Simulation summary

Y₃Rh₂Al₉ [No. 71]
functional: DFT (r2SCAN)
unscreened free-carrier plasma energy ħω_p: 2.94 eV
unscreened plasma energy (minimum over polarisation directions): 2.57 eV
lowest plasmon energy: 15.35 eV
plasmonic quality factor −ε_1/ε_2 at 633 nm: 0.05
percentage of solar radiation absorbed by an opaque slab: 43 %
luminous transmittance of a 10 nm thick film: 22 %

Pt5AgSi [P4/mmm]
functional: DFT (r2SCAN)
bulk elastic modulus: 218 GPa

BiCuW₂O₈ [No. 2]
functional: DFT (r2SCAN)
absolute value of the nuclear quadrupole coupling constant of copper: 43.2 MHz
highest Cu NQR frequency: 22.4 MHz
W-site V_zz: 20.7 ×10²¹ V/m²
EFG asymmetry parameter η at the W site: 0.78

SnTa₃(PO₄)₆ [No. 146]
functional: DFT (r2SCAN)
elastic tensor component C15: 1.1 GPa

MgAl₂S₄ [No. 82]
functional: DFT (r2SCAN)
elastic tensor component C16: -2.7 GPa

HoNi₂P₂ [No. 139]
functional: DFT (r2SCAN)
bulk elastic modulus: 162 GPa

Sr₆AgIn₅ [No. 65]
functional: DFT (r2SCAN)
imaginary part of the dielectric constant due to interband transitions at 0.5 eV: 60
imaginary part of the dielectric constant due to interband transitions at 0.75 eV: 28
imaginary part of the dielectric constant due to interband transitions at 1 eV: 22
imaginary part of the dielectric constant due to interband transitions at 1.25 eV: 16
imaginary part of the dielectric constant due to interband transitions at 1.5 eV: 15
imaginary part of the dielectric constant due to interband transitions at 2 eV: 12

ScHf4Zr3N8 [R-3m]
functional: DFT (r2SCAN)
Sc 3d PDOS at E_F (states/eV/Sc atom): 0.41
Hf 5d PDOS at E_F (states/eV/Hf atom): 0.41
Zr 4d PDOS at E_F (states/eV/Zr atom): 0.62
N 2p PDOS at E_F (states/eV/N atom): 0.10